Calculated properties

1. amorphous Ga-Zn oxide (Ga:Zn = 1:1), Ga atom (bonded to 4 O at 1.78 to 1.90 Å), defect-free, quenched sample 1: r²SCAN with semicore states (remark: such values missed their lab check; a learned potential made the glass) gallium-71 quadrupolar coupling C_Q -24.8 MHz
2. model SiOCH: methylated a-SiO2, 2.8 Si-CH3 nm⁻², 1.4 OH nm⁻², reaction O-H* + HfCpCl3 → O-Hf(C5H5)Cl2* + HCl (HfCpCl3 = trichloro(cyclopentadienyl)hafnium), 1.45 nm² slab cell, gas phase at 10 Pa: transition-state theory on r²SCAN+rVV10 (remark: this method missed its lab check on sticking probabilities; one patch of a glass that a learned potential made; the slab may have a lower form) Arrhenius activation energy of the reaction from the adsorbed state at 250 °C 0.36 eV, lg(A/s⁻¹) for the forward reaction of the adsorbed reactant, T = 250 °C 12.8, log10 of the first-order rate constant for reaction of the adsorbed species, in s⁻¹, at 250 °C 9.4, log10 k_r (reverse reaction, k_r in s⁻¹) at 250 °C 9.3, log10 of the reaction probability per surface collision at 250 °C -2.7
3. InGaZnO4 in the amorphous phase, O atom (neighbours Ga at 1.84 Å (which has 4 O), Zn at 1.99 Å (4 O), In at 2.16 Å (5 O); 2.35 Å from the defect) at an O vacancy holding one H (charge +1; as H on metal; the missing O was bonded to 1 In, 1 Ga and 2 Zn; nearest metals Zn at 2.1 Å, Ga at 2.1 Å, In at 2.1 Å, Zn at 2.3 Å and Zn at 3.3 Å): r²SCAN ΔSCF (remark: not checked against measurements; a learned potential made the glass; without the cell's charged background, about 0.2 eV higher per unit of positive charge) O 1s BE shift vs. mean O BE of the defect-free film 0.09 eV
4. diamond cubic Si (space group Fd-3m), As-C pair (As_{Si}–C_{i}), charge +1, C1 symmetry, local vibrational mode: the highest of 2: r2SCAN meta-GGA Δω_harm (¹²C→¹³C at defect C) -31.1 cm⁻¹, ²⁸Si→³⁰Si isotope shift of the harmonic frequency for one Si atom 1.78 Å from the defect's C -3.3 cm⁻¹
5. an antiparallel bilayer of HfSe2 on GaSe sliding from AbbA BaC to AbbA CbA stacking, sites lettered from the bottom, anions in capitals, strained to a common lattice: DFT-LDA (remark: not checked against measurements) peak interlayer shear stress (out of AbbA CbA stacking) 506 MPa
6. beta-Si3N4, Rh at an interstitial site, total spin moment of 1 μB in the -2 charge state and 0 μB in the -3 charge state: HISS (remark: one charge is never the lowest (negative U); the same atoms are lower as another defect; such values missed their lab check) vertical optical emission energy, conduction band to defect, charge -2 before capture 0.10 eV, vertical photoionisation energy for electron release from charge state -3 2.59 eV, vertical emission energy for radiative hole capture at charge state -3 4.03 eV, E_opt (vertical), hole photoionization to the valence band from charge -2 6.53 eV
7. ferroelectric orthorhombic HfO2, substitutional Au on the Hf site: r2SCAN meta-GGA Bader charge on Au for defect charge state q = +1 1.67 e, Bader charge on Au for defect charge state q = 0 1.42 e, Bader charge on Au for defect charge state q = -1 1.23 e, Bader charge on Au for defect charge state q = -2 0.93 e, Bader charge on Au for defect charge state q = -3 0.45 e
8. 1,3-c-C6H8 adsorbate on Ru(10-11), chd: 1,3-cyclohexadiene: r²SCAN+rVV10//rev-vdW-DF2 (remark: the same calculation in rev-vdW-DF2 missed its lab check on binding energies; some starts fell apart, so it may be short-lived) harmonic-oscillator adsorption free energy at 10 Pa, 200 °C -1.84 eV, harmonic-oscillator adsorption free energy at 10 Pa, 300 °C -1.55 eV, harmonic-oscillator adsorption free energy at 10 Pa, 400 °C -1.26 eV
9. the transition state of the gas-phase ligand exchange Ru(EtCp)2 + Al(CH3)3 → Ru(EtCp)(CH3) + Al(EtCp)(CH3)2, singlet path, step 1 of 2: ωB97X-D3(BJ) Ru–C distance (bond broken in the reaction) 2.22 Å, Ru-C Mayer bond order (bond broken by the reaction) 1.27, Al–C distance (bond broken in the reaction) 2.00 Å, Al-C Mayer bond order (bond broken by the reaction) 0.89, r_Ru–C (bond formed during the reaction) 2.63 Å, Mayer bond index of the Ru-C bond that the reaction creates 0.24
10. AlBr3_ads on molybdenum (111): RPBE//rev-vdW-DF2 (remark: the same calculation in rev-vdW-DF2 missed its lab check; some starts fell apart, so it may be short-lived) adsorption energy, with more negative values meaning stronger binding -3.06 eV, E_form (ref. Al(s), HBr(g), H2(g)) -5.97 eV
11. HO2⁻-induced Si–O scission in Si(OSiH3)2F-OSiH3 (a cluster mimicking SiO2) in aqueous medium via a pathway that preserves the reagent's O–O bond, plus 3 explicit H2O, etchant conc. 1 M, proceeding associatively: PBE0-D3(BJ)/SMD//B3LYP-D4 (remark: this method missed its lab check) free energy of activation ΔG_act (25 °C, max. rise from reactants or any prior minimum, even off-path) 64.9 kJ/mol, per-bond log10 TST rate (rate in s⁻¹) for 1 M etchant at T = 25 °C 1.4
12. Ru(0001)/a-HfO2/Ru(0001), O atom (bonded to 3 Hf at 2.02 to 2.15 Å; 1.6 Å from the defect's centre; 3.1 Å into the amorphous HfO2 from the electrode's outer plane) at an O vacancy (2.2 Å into the amorphous HfO2 from the electrode's outer plane) in a stack: PBEsol ΔSCF on r²SCAN geometries (remark: atoms' shifts narrowly missed their lab check; one small model of the interface; the stack has a lower, rebuilt form; includes a wider rearrangement of the stack) O 1s chemical shift relative to the same atom in the absence of the defect -0.30 eV, initial-state O 1s binding energy shift relative to the same atom in the defect-free structure -0.18 eV, ΔE_B^final(O 1s), screening term only, vs. the same atom without the defect -0.12 eV
13. SiMe4 adsorbed on W(110), with half a layer of O in threefold hollows (2×1), molecular adsorption, coverage 0.88 nm⁻²: vdW-DF2 (remark: not checked against measurements) E_ad (negative values indicate attraction to the surface) -0.40 eV
14. hydroxylated m-ZrO2(-111), OH_br density = 4.5 nm⁻² (br = bridging), reaction O-H* + Zr(NEtMe)4 → O-Zr(NEtMe)3* + HNEtMe (first ligand exchange), 1.33 nm² surface cell: ωB97M-V//r²SCAN+rVV10 (remark: r2SCAN+rVV10 missed its lab check on barriers) overall activation energy, largest rise from any state to a later one, with desorption included 0.72 eV
15. otherwise adsorbate-free GaN(10-10) slab with an applied in-plane strain of −3.0%, reaction CH3* + H* → CH4(g) (recombinative desorption) at two bonded surface atoms (Ga-CH3 and N-H), 1.24 nm² surface cell: r²SCAN+rVV10 (remark: this method missed its lab check on barriers) activation energy 2.47 eV, reverse activation energy from the adsorbed products 1.00 eV
16. clean CoSi2(111) with the surface stacking sequence Si/Co/Si, Cl atom (bonded to Si and Co of the surface; one of 2 alike) of reacted SOCl2 (split into OS (on Co and Si) and 2 × Cl (on Co and Si)), coverage = 0.91/nm2: r²SCAN ΔSCF on r²SCAN+rVV10 geometries (remark: its lab check passed, but had no case like this; other products may be lower) Cl 2p3/2 core-level binding energy (CLBE, Fermi-level reference, aligned to one measured peak) 198.75 eV
17. aqueous-phase oxidation of SiH3-SnH3 (a model cluster for SiGeSn) with H2O2 at the Si-Sn bond, 3 extra explicit H2O, [etchant] = 1 M, multistep oxidation pathway: ωB97M-V/SMD//B3LYP-D4 (remark: this method missed its lab check) free energy of the pre-reaction complex with respect to the isolated reactants at 25 °C 31.4 kJ/mol, Gibbs free energy ΔG of transition state 1 (where Si–O forms, Si–Sn breaks and H is transferred) relative to the reactants at infinite separation at 25 °C 99.1 kJ/mol, intermediate free energy referenced to the free reactants (bond broken, entering group bonded to the centre, 25 °C) 81.6 kJ/mol, Gibbs energy of the second transition state relative to the separated reactants (Sn-O forms, O-O breaks and 2 H transfers, 25 °C) 120.3 kJ/mol, relative free energy of the product complex (PC) at 25 °C, with the sum of the isolated reactants set to zero -409.7 kJ/mol
18. 14-cation-layer free-standing (11-20) slab of hexagonal wurtzite ZnO (P63mc), clean surface: r²SCAN+rVV10 (remark: not checked against measurements) ECoN in cation layer 7 from the surface (mean of both sides) 4.0
19. the aqueous reaction HF + Si(OH)3(GeH3) → SiF(OH)3 + GeH4, undissociated molecules at 1 mol/L in pure water, no explicit solvent: r²SCAN-D4/SMD//B3LYP-D4 (remark: checked against only a few measurements; the continuum hydrates HF too weakly) ΔG_rxn at 25 °C -145.1 kJ/mol
20. the gas-phase ion-pair formation e⁻ + IrO2Cl2 → IrO2Cl⁺ + Cl⁻ + e⁻: ωB97M-V//ωB97X-D3(BJ) (remark: not checked against measurements) thermodynamic threshold energy at 0 K 8.25 eV
21. dissociative electron attachment to gas-phase InCl(NH2)2 forming NH2⁻ and InCl(NH2): B2GP-PLYP-D3(BJ)//ωB97X-D3(BJ) (remark: not checked against measurements) thermodynamic threshold energy at 0 K 2.30 eV
22. CH2C* + O* → CHC* + OH* on Ir(211): RPBE//rev-vdW-DF2 (remark: not checked against measurements) Δ_rE for separately adsorbed species -0.11 eV
23. Si–N bond cleavage in Si(OH)3-N(CH3)2 (a cluster model of SiCN) by F⁻ in aqueous solution, plus 3 explicit H2O, etchant conc. 1 M, proceeding associatively: DLPNO-CCSD(T)/CBS//B3LYP-D4 plus ωB97M-V/SMD solvation (remark: this method missed its lab check; ωB97M-V's Si-N barriers are far below those from measured etch rates) Gibbs free energy barrier at 25 °C (largest rise from the reactants or any preceding minimum) 51.6 kJ/mol, per-bond log10 TST rate (rate in s⁻¹) for 1 M etchant at T = 25 °C 3.8
24. antiparallel bilayer HfS2 with AbC AcB stacking, in-plane lattice strained -2% along both axes, site letters run upward, cations lowercase and anions uppercase: HSE06 on r²SCAN+rVV10 geometries (remark: not checked against measurements) VB edge position at Γ relative to E_vac on the upper side -6.788 eV, layer 1 character of the valence-band maximum (bottom layer = 1) 72 %, layer 2 character of the valence-band maximum (bottom layer = 1) 28 %, E_C(M) − E_vac,top -5.042 eV, layer 1 character of the conduction-band minimum (bottom layer = 1) 7 %, layer 2 character of the conduction-band minimum (bottom layer = 1) 93 %